crystal; case; method; remark; result
amorphous HfO₂ surface bearing 6.7 OH groups per nm²; "reaction O-H* + HfCl4 → O-HfCl3* + HCl at a full inhibitor layer of trimethoxy(propyl)silane (bound by Si(nPr)(OMe)3 + H* → SiC5H13O2* + CH4O; 2.5 per nm²), 1.19 nm² supercell, gas pressure 10 Pa"; transition-state theory on ωB97M-V//r2SCAN+rVV10; "not checked against measurements; from a constrained structure, not a true saddle; one patch of a glass that a learned potential made; the true top may be higher; with estimated vibrations"; "log10 of the net rate per site in s⁻¹, ignoring competing reactions (150 °C) -6.3; log10 of the net rate per site in s⁻¹, ignoring competing reactions (250 °C) -4.3; log10 of the net rate per site in s⁻¹, ignoring competing reactions (350 °C) -3.8"
methylated a-SiO₂ representing SiOCH, with surface densities of 2.8 nm⁻² for Si-CH₃ and 1.4 nm⁻² for OH; "reaction O-H* + Ru(acac)3 → O-Ru(acac)2* + Hacac (Ru(acac)3 = tris(acetylacetonato)ruthenium) at a full inhibitor layer of bis(dimethylamino)dimethylsilane (bound by SiMe2(NMe2)2 + H* → SiC4H12N* + C2H7N; 0.7 per nm²), 1.45 nm² supercell, gas pressure 10 Pa"; transition-state theory on r2SCAN+rVV10; "not checked against measurements; crowded by its periodic images; one patch of a glass that a learned potential made; the slab may have a lower form; with estimated vibrations"; "log10 of the net rate per site in s⁻¹, ignoring competing reactions (150 °C) -23.3; log10 of the net rate per site in s⁻¹, ignoring competing reactions (250 °C) -19.8; log10 of the net rate per site in s⁻¹, ignoring competing reactions (350 °C) -17.4"
Cu (111), bare; "reaction Hf(NEtMe)4 → Hf(NEtMe)3* + NEtMe* (Hf(NEtMe)4 = tetrakis(ethylmethylamido)hafnium) at a full inhibitor layer of butylphosphonic acid (bound by BuPO3H2 → PC4H10O3* + ½ H2; 5.4 per nm²), 1.48 nm² supercell, gas pressure 10 Pa"; transition-state theory on optB88-vdW//r2SCAN+rVV10; "not checked against measurements; a surface atom is drawn up, over an unknown barrier; from a constrained structure, not a true saddle; its electronic state is in doubt; the final products' energy is unknown; with estimated vibrations"; "log10 of the net rate per site in s⁻¹, ignoring competing reactions (150 °C) -38.4; log10 of the net rate per site in s⁻¹, ignoring competing reactions (250 °C) -32.2; log10 of the net rate per site in s⁻¹, ignoring competing reactions (350 °C) -27.9"
bare TiN(100) surface; "reaction [CHO2]* + Ru(tmm)(CO)3 → [CHO2]Ru(tmm)(CO)2* + CO (Ru(tmm)(CO)3 = tricarbonyl(trimethylenemethane)ruthenium) at a full inhibitor layer of HCOOH (bound by HCOOH → CHO2* + ½ H2; 5.6 per nm²), less one molecule per cell,, 1.78 nm² supercell, gas pressure 10 Pa"; transition-state theory on optB88-vdW//r2SCAN+rVV10; "not checked against measurements; with estimated vibrations"; "log10 of the net rate per site in s⁻¹, ignoring competing reactions (150 °C) -12.1; log10 of the net rate per site in s⁻¹, ignoring competing reactions (250 °C) -10.1; log10 of the net rate per site in s⁻¹, ignoring competing reactions (350 °C) -8.8"
W (110), bare; "reaction Mo(NtBu)2(NMe2)2 → Mo(NtBu)(NMe2)2* + NtBu* (Mo(NtBu)2(NMe2)2 = bis(tert-butylimido)bis(dimethylamido)molybdenum) at a full inhibitor layer of butylphosphonic acid (bound by BuPO3H2 → PC4H10O3* + ½ H2; 5.4 per nm²), 1.48 nm² supercell, gas pressure 10 Pa"; transition-state theory on r2SCAN+rVV10; "not checked against measurements; a structure isn't fully relaxed; a surface atom is drawn up, over an unknown barrier; from a constrained structure, not a true saddle; its electronic state is in doubt; the final products' energy is unknown; the inhibitors move aside, over an unknown barrier; the top may be a constrained point on the way into the layer; with estimated vibrations"; "log10 of the net rate per site in s⁻¹, ignoring competing reactions (150 °C) -130.7; log10 of the net rate per site in s⁻¹, ignoring competing reactions (250 °C) -107.0; log10 of the net rate per site in s⁻¹, ignoring competing reactions (350 °C) -90.8"
amorphous Si₃N₄ with 4.3×10¹⁴ cm⁻² NH₂ and 4.3×10¹⁴ cm⁻² NH; "reaction N-H* + MoO2Cl2 → N-MoO2Cl* + HCl at a full inhibitor layer of acetic acid (bound by AcOH + NH2* → C2H3O2* + NH3; 4.3 per nm²), less one molecule per cell,, 1.16 nm² supercell, gas pressure 10 Pa"; transition-state theory on rev-vdW-DF2//r2SCAN+rVV10; "not checked against measurements; its edge-sharing tetrahedra may be unusually reactive; one patch of a glass that a learned potential made; the slab has a lower form; with estimated vibrations"; "log10 of the net rate per site in s⁻¹, ignoring competing reactions (250 °C) -1.0; log10 of the net rate per site in s⁻¹, ignoring competing reactions (400 °C) -0.9; log10 of the net rate per site in s⁻¹, ignoring competing reactions (550 °C) -0.8"
amorphous Al₂O₃ surface bearing 7.2 OH groups per nm²; "reaction O-H* + HfCl4 → O-HfCl3* + HCl at a full inhibitor layer of acetylacetone (enol) (bound by Hacac + OH* → C5H7O2* + H2O; 3.6 per nm²), 1.11 nm² supercell, gas pressure 10 Pa"; transition-state theory on rev-vdW-DF2//r2SCAN+rVV10; "not checked against measurements; one patch of a glass that a learned potential made; the slab has a lower form; with estimated vibrations"; "log10 of the net rate per site in s⁻¹, ignoring competing reactions (150 °C) -14.7; log10 of the net rate per site in s⁻¹, ignoring competing reactions (250 °C) -9.7; log10 of the net rate per site in s⁻¹, ignoring competing reactions (350 °C) -7.9"
Cu₂O(100) with a bridging OH density of 5.6 nm⁻², as a model of the native oxide on Cu; "reaction AcOH → OAc* + H* (by O-H scission; AcOH = acetic acid), 1.43 nm² supercell, gas pressure 10 Pa"; transition-state theory on HSE06-D3(BJ)//r2SCAN+rVV10; "r2SCAN+rVV10 missed its lab check on sticking probabilities; the product can fall back, so it assumes a further step that takes 1 s; with estimated vibrations"; "log10 of the net rate per site in s⁻¹, ignoring competing reactions (150 °C) -8.2; log10 of the net rate per site in s⁻¹, ignoring competing reactions (250 °C) -9.3; log10 of the net rate per site in s⁻¹, ignoring competing reactions (350 °C) -10.0; log10 of the net rate per site in s⁻¹, ignoring competing reactions (450 °C) -10.5"
amorphous TiO₂ surface bearing 4.1 OH groups per nm²; "reaction [C5H7O2]* + MoO2Cl2 → Cl* + [C5H7O2]MoO2Cl* at a full inhibitor layer of acetylacetone (enol) (bound by Hacac + OH* → C5H7O2* + H2O; 2.0 per nm²), less one molecule per cell,, 1.46 nm² supercell, gas pressure 10 Pa"; transition-state theory on ωB97M-V//r2SCAN+rVV10; "not checked against measurements; one patch of a glass that a learned potential made; the product can fall back, so it assumes a further step that takes 1 s; with estimated vibrations"; "log10 of the net rate per site in s⁻¹, ignoring competing reactions (250 °C) -4.4; log10 of the net rate per site in s⁻¹, ignoring competing reactions (400 °C) -6.4; log10 of the net rate per site in s⁻¹, ignoring competing reactions (550 °C) -7.6"
Mo (110), bare; "reaction Mo(CO)6 → Mo(CO)5* + CO* at a full inhibitor layer of trimethylamine (bound by NMe3 → C3H8N* + ½ H2; 3.3 per nm²), 1.54 nm² supercell, gas pressure 10 Pa"; transition-state theory on rev-vdW-DF2//r2SCAN+rVV10; "not checked against measurements; from a constrained structure, not a true saddle; the rate leaves out the wait in a deeper state, so may be far too fast; the top may be a constrained point on the way into the layer; with estimated vibrations"; "log10 of the net rate per site in s⁻¹, ignoring competing reactions (150 °C) -1.0; log10 of the net rate per site in s⁻¹, ignoring competing reactions (250 °C) -1.2; log10 of the net rate per site in s⁻¹, ignoring competing reactions (350 °C) -1.2"
amorphous WO₃ slab with a surface OH density of 4.1 per nm², modeling the native oxide on tungsten; "reaction O-H* + Hf(NMe2)4 → O-Hf(NMe2)3* + HNMe2 (Hf(NMe2)4 = tetrakis(dimethylamido)hafnium) at a full inhibitor layer of trimethoxy(propyl)silane (bound by Si(nPr)(OMe)3 + H* → SiC5H13O2* + CH4O; 2.0 per nm²), less one molecule per cell,, 1.46 nm² supercell, gas pressure 10 Pa"; transition-state theory on HSE06-D3(BJ)//r2SCAN+rVV10; "not checked against measurements; from a constrained structure, not a true saddle; one patch of a glass that a learned potential made; with estimated vibrations"; "log10 of the net rate per site in s⁻¹, ignoring competing reactions (150 °C) 4.0; log10 of the net rate per site in s⁻¹, ignoring competing reactions (250 °C) 2.6; log10 of the net rate per site in s⁻¹, ignoring competing reactions (350 °C) 1.4"
bare Ru(0001); "reaction Ru(EtCp)2 → C14H17Ru* + H* (by C-H scission; Ru(EtCp)2 = bis(ethylcyclopentadienyl)ruthenium) at a full inhibitor layer of butylphosphonic acid (bound by BuPO3H2 → PC4H10O3* + ½ H2; 5.7 per nm²), 1.57 nm² cell, gas at 10 Pa"; transition-state theory on r2SCAN+rVV10; "not checked against measurements; a structure isn't fully relaxed; a surface atom is drawn up, over an unknown barrier; from a constrained structure, not a true saddle; the final products' energy is unknown; the reference layer relaxed to a lower form; with estimated vibrations"; "log10 of the net rate per site in s⁻¹, ignoring competing reactions (150 °C) -90.7; log10 of the net rate per site in s⁻¹, ignoring competing reactions (250 °C) -73.7; log10 of the net rate per site in s⁻¹, ignoring competing reactions (350 °C) -62.1"